Calculated properties

At the PBEsol level, HfTiGe2Te2 (space group P4mm) shows a stiffness matrix element C44 of 80.60 GPa, a Hill-averaged Poisson ratio of 0.226, an isotropic aggregate VP of 4.691 km s⁻¹, a polycrystalline transverse sound velocity of 2.791 km s⁻¹ and a Debye temperature (elastic) of 340.4 K. At the PET-OMAD-S (machine-learned potential) level, In5NAs4 (space group R3m, No. 160) shows a lowest zone-centre optic mode frequency (negative when imaginary) of 29.49 cm⁻¹. At the DD-RSH-CAM level, K3ClBr2 (space group P-3m1, No. 164) (at 0.5 GPa) shows a calculated smallest direct gap of 8.035 eV. According to r²SCAN0+SOC, ordered Mg0.75Cd0.25S0.25Se0.25Te0.5 (space group Cm, No. 8) has a calculated bandgap of 3.2 eV. According to HSE06, SrCa2Zn (space group P4/mmm, No. 123) has a Debye temperature (elastic) of 209.9 K. According to r²SCAN, Hf2CB (space group I41/amd, No. 141) has a formation energy from the elements of -0.8 eV/atom. At the HSE06 level, ordered Ga0.25Al0.75P0.5As0.5 (space group Pmm2, No. 25) shows a volume per atom of 22 Å³/atom. According to PBEsol, Ti3W2Ru (space group P4/mmm, No. 123) has an ab-plane ρ × λ of 4.912 10⁻¹⁶ Ω m², an out-of-plane (c-axis) ρλ product of 10.71 10⁻¹⁶ Ω m², a Hill-averaged Poisson ratio of 0.346, an isotropic aggregate VP of 5.263 km s⁻¹, a polycrystalline transverse sound velocity of 2.557 km s⁻¹ and a Debye temperature (elastic) of 346.6 K. At the r²SCAN level, CoAuAg2 (space group R3m, No. 160) shows a magnetization M of 0.5 μB/atom. According to PBEsol, ordered Sc0.25Al0.75N (space group P3m1, No. 156) ((0001) biaxial strain, ε = -0.5%) has a strain energy Es of 0.654 meV per atom and a half-trace of the in-plane stress tensor (compression negative) of -1.736 GPa. At the r²SCAN level, Ir3Zn (space group P4/mmm) shows a 300 K lattice-scattering resistivity in the basal plane of 7.552 μΩ cm, a c-axis ρe-ph at room temperature of 11.31 μΩ cm, an electron-phonon coupling strength λ of 0.325 and a 300 K electron mean free path of 8.905 nm. According to r²SCAN, CoPtCu10 (space group C2/m, No. 12) (at 6 GPa) has a unit-cell parameter a of 7.250 angstrom, a unit cell dimension b of 7.167 angstrom, a unit-cell parameter c of 5.605 angstrom, a theoretical density of 10.71 g/cm^3, a ⟨dNN⟩ of 2.494 angstrom and a shortest Pt–X distance (X in the first shell) of 2.549 angstrom. At the HSE06 level, calcium orthosilicate (space group P21/m, No. 11) shows a calculated bandgap of 6.0 eV. At the r²SCAN level, Cs2PbCl4Br2 (space group I4/mmm, No. 139) (using the Cs2GeCl4Br2 cell parameters) (remark: without LO-TO splitting) shows a highest phonon wavenumber at q = 0 (without LO–TO splitting) of 251 cm⁻¹. At the HSE06 level, Sc3AlSi2 (space group Immm) (+1.12% shear strain between [100] and [010]) shows a lowest zone-centre optic mode frequency (negative when imaginary) of 156.8 cm⁻¹. According to PET-OMat-S (machine-learned potential), thiogallate-type cadmium aluminum selenide (using the MgAl2Se4 cell parameters) has a lowest zone-centre optic mode frequency (negative when imaginary) of 63.23 cm⁻¹. According to SevenNet-0 (machine-learned potential), BaSr5SSe3Te2 (space group Cm) (-1.6% uniaxial strain along [100]) has a lowest zone-centre optic mode frequency (negative when imaginary) of 39.92 cm⁻¹. At the PBEsol level, Pt5Cd (space group C2/m, No. 12) (using the Pt5Zn cell parameters) (remark: without LO-TO splitting) shows a highest phonon wavenumber at q = 0 (without LO–TO splitting) of 228 cm⁻¹. According to HSE06, YWO4 (space group Cmmm) (-1% biaxial strain in the (001) plane) has an electronic density of states near the Fermi level (within about 0.2 eV) of 0.351 states/eV per atom, a strain energy Es of 2.528 meV per atom and a half-trace of the in-plane stress tensor (compression negative) of -2.614 GPa. According to PBEsol, YLuZnIn (space group I4/mmm) has a formation energy from the elements of -0.4 eV/atom. According to MACE-MPA-0 (machine-learned potential), MgCdZnS3 (space group P3m1, No. 156) has a stiffness matrix element C44 of 16.58 GPa, a Hill-averaged Poisson ratio of 0.343, an isotropic aggregate VP of 4.845 km s⁻¹, a polycrystalline transverse sound velocity of 2.370 km s⁻¹ and a Debye temperature (elastic) of 277.9 K. According to r²SCAN, Mn5SSe3Te (space group R3m) (remark: not the ground state) has a volume per atom of 26 Å³/atom. At the r²SCAN+D3(BJ) level, As4S3O (space group P1, No. 1) (remark: doubtful: the cell and its end members may not have kept one structure) shows an AsS–AsO mixing energy (C2/m endmembers as reference) of 19.49 meV per atom. According to HSE06, Cu2CdTiS4 (space group I-42m, No. 121) has a lowest zone-centre optic mode frequency (negative when imaginary) of 61.82 cm⁻¹.